1. NbCu4 (space group I4/m, no. 87): AM05 volume 12.7 Å³/atom
2. Ti2S3Te (space group P3m1, no. 156): rVV10 calculated band gap 0.00 eV
3. Sr2CuZn (space group R3m), on the lattice of Sr2PtZn: PET-OMat-S (machine-learned potential) lowest optical phonon at the zone centre (negative if imaginary) 78.80 cm⁻¹
4. AuYO2 (space group P63/mmc): LDA density of states within about 0.2 eV of the Fermi level 0.178 states/eV per atom
5. MnBeZn2O4 (space group I-42m): r2SCAN hole mass (harmonic mean over directions) 2.854 m_e, largest spin moment on one atom 4.177 μB
6. PtMnTe4 (space group P2/m, no. 10): r2SCAN (remark: not the ground state) density of states within about 0.2 eV of the Fermi level 0.341 states/eV per atom, spin polarisation near the Fermi level 57.32 %, largest spin moment on one atom 3.861 μB
7. SbN9 (space group R-3, no. 148), at 2 GPa: r²SCAN+D3(BJ) lowest optical phonon at the zone centre (negative if imaginary) 74.69 cm⁻¹
8. HfTaAg (space group P4/nmm, no. 129): SCAN density of states within about 0.2 eV of the Fermi level 0.773 states/eV per atom
9. YWN3 (space group R3c), at 2.5 GPa: r2SCAN lowest optical phonon at the zone centre (negative if imaginary) 125.0 cm⁻¹, mean electronic relative permittivity 11.08, long-wavelength refractive index (mean over directions) 3.328
10. Ca3ZnO4 (space group Pm, no. 6): HSE06 energy of formation -2.54 eV/atom
11. MgBi2HfO6 (space group R3, no. 146): HSE06 lowest optical phonon at the zone centre (negative if imaginary) 72.21 cm⁻¹
12. RbNbO3 (space group R3m, no. 160), same cell size and shape as KNbO3: r2SCAN lowest optical phonon at the zone centre (negative if imaginary) 174.5 cm⁻¹, mean electronic relative permittivity 5.097, long-wavelength refractive index (mean over directions) 2.258, birefringence (extraordinary less ordinary index) -0.094